* wurtzite zinc oxide (P63mc), complex of a substitutional sodium impurity at the zinc site and a substitutional gallium impurity at the zinc site (Na_Zn–Ga_Zn), charge 0, atom: Na with 4 O at 2.16 to 2.21 Å, part of the defect: HSE06 ΔSCF on r2SCAN geometries (remark: such values missed their lab check, which had only other elements) core-level Na 1s binding-energy shift (relative to Na on Zn's site at charge -1) 0.54 eV